Simulation summary

Calculations on an O atom (bonded to 3 Ga; 3.79 Å from the defect) at interstitial H (charge -1; as a hydroxyl; nearest metals Ga at 2.4 Å, In at 2.7 Å, In at 2.8 Å, Zn at 3.0 Å and In at 3.0 Å) in amorphous phase of In-Ga-Zn-O with 1:1:2 cation stoichiometry with r2SCAN (remark: not checked against measurements; a learned potential made the glass; it may ionize in a larger cell; metals trap two of the electrons, and in HSE06 such forms are almost never as stable as charge +1; includes a lasting rearrangement of the glass; without the cell's charged background, about 0.2 eV higher per unit of positive charge; with the core hole its sign may differ) yield a ΔEB(O 1s, initial state) with respect to the pristine-film O average of 0.37 eV and an initial-state contribution to the O 1s binding energy shift, referenced to the same atom with no defect present of -0.46 eV.
Calculations on an O atom (bonded to 2 In and 1 Ga; to 1 In and 2 Ga without the defect; 1.60 Å from the defect) at an O vacancy (charge +2; the missing O was bonded to 3 In and 1 Ga; nearest metals In at 2.0 Å, In at 2.4 Å, In at 2.7 Å, Ga at 2.9 Å and In at 3.2 Å) in amorphous phase of In-Ga-Zn-O with 4:2:3 cation stoichiometry with r2SCAN (remark: not checked against measurements; a learned potential made the glass; without the cell's charged background, about 0.2 eV higher per unit of positive charge; with the core hole its sign may differ) yield a ΔEB(O 1s, initial state) with respect to the pristine-film O average of 0.14 eV and an initial-state contribution to the O 1s binding energy shift, referenced to the same atom with no defect present of -0.20 eV.
With r2SCAN, we obtain for an O atom (bonded to 1 In and 2 Ga; to 2 In and 1 Ga without the defect; 3.96 Å from the defect) at an O vacancy (charge +2; the missing O was bonded to 2 In, 1 Ga and 1 Zn; nearest metals Zn at 2.0 Å, In at 2.4 Å, Ga at 2.6 Å, In at 2.8 Å and Zn at 3.2 Å) in amorphous InGaZnO4 (cooled at 3 K/ps) (remark: not checked against measurements; a learned potential made the glass; without the cell's charged background, about 0.2 eV higher per unit of positive charge; with the core hole its sign may differ) a ΔEB(O 1s, initial state) with respect to the pristine-film O average of 0.45 eV and an initial-state contribution to the O 1s binding energy shift, referenced to the same atom with no defect present of 0.73 eV.
With r2SCAN, we obtain for an O atom (bonded to 1 In and 2 Ga; 2.85 Å from the defect) at an O vacancy holding two H (charge 0; as two H on metals; the missing O was bonded to 2 In and 1 Ga; nearest metals In at 1.8 Å, Ga at 1.8 Å, In at 2.3 Å, Ga at 3.1 Å and Ga at 3.2 Å) in amorphous phase of In-Ga-Zn-O with 1:3:2 cation stoichiometry (remark: not checked against measurements; a learned potential made the glass; with the core hole its sign may differ) a ΔEB(O 1s, initial state) with respect to the pristine-film O average of 0.31 eV and an initial-state contribution to the O 1s binding energy shift, referenced to the same atom with no defect present of -0.08 eV.
Calculations on an O atom (bonded to 1 In, 1 Ga and 1 Zn; 2.84 Å from the defect) at an O vacancy (charge +2; the missing O was bonded to 2 Ga and 1 Zn; nearest metals Zn at 2.1 Å, Ga at 2.7 Å, Ga at 2.9 Å, Ga at 3.3 Å and Ga at 3.3 Å) in amorphous phase of In-Ga-Zn-O with 1:2:1 cation stoichiometry with r2SCAN (remark: not checked against measurements; a learned potential made the glass; includes a lasting rearrangement of the glass; without the cell's charged background, about 0.2 eV higher per unit of positive charge; with the core hole its sign may differ) yield a ΔEB(O 1s, initial state) with respect to the pristine-film O average of 0.30 eV and an initial-state contribution to the O 1s binding energy shift, referenced to the same atom with no defect present of 0.31 eV.
Calculations on an O atom (bonded to 3 In and 1 Ga; 3.85 Å from the defect) at an O vacancy holding two H (charge +2; as one H on metal and a hydroxyl; the missing O was bonded to 4 In; nearest metals In at 2.1 Å, In at 2.2 Å, In at 2.3 Å, In at 2.6 Å and In at 3.6 Å) in amorphous oxide of In and Ga in the atomic ratio 2:1 with r2SCAN (remark: not checked against measurements; a learned potential made the glass; without the cell's charged background, about 0.2 eV higher per unit of positive charge; with the core hole its sign may differ) yield a ΔEB(O 1s, initial state) with respect to the pristine-film O average of 0.62 eV and an initial-state contribution to the O 1s binding energy shift, referenced to the same atom with no defect present of 0.05 eV.
Calculations on an O atom (bonded to 3 In and 1 Zn; 3.03 Å from the defect) at an O vacancy holding two H (charge 0; as two H on metals; the missing O was bonded to 1 In and 3 Zn; nearest metals Zn at 1.9 Å, Zn at 2.1 Å, Zn at 2.2 Å, In at 2.3 Å and Zn at 3.0 Å) in amorphous oxide of In and Zn in the atomic ratio 1:3 with r2SCAN (remark: not checked against measurements; a learned potential made the glass; with the core hole its sign may differ) yield a ΔEB(O 1s, initial state) with respect to the pristine-film O average of -0.29 eV and an initial-state contribution to the O 1s binding energy shift, referenced to the same atom with no defect present of 0.07 eV.
Calculations on an O atom (bonded to 1 Ga and 2 Zn; 2.91 Å from the defect) at an O vacancy holding one H (charge +1; as H on metal; the missing O was bonded to 3 In and 1 Zn; nearest metals Zn at 1.9 Å, In at 2.1 Å, In at 2.5 Å, In at 2.6 Å and Zn at 3.5 Å) in amorphous phase of In-Ga-Zn-O with 2:1:1 cation stoichiometry with r2SCAN (remark: not checked against measurements; a learned potential made the glass; without the cell's charged background, about 0.2 eV higher per unit of positive charge; with the core hole its sign may differ) yield a ΔEB(O 1s, initial state) with respect to the pristine-film O average of -0.11 eV and an initial-state contribution to the O 1s binding energy shift, referenced to the same atom with no defect present of 0.12 eV.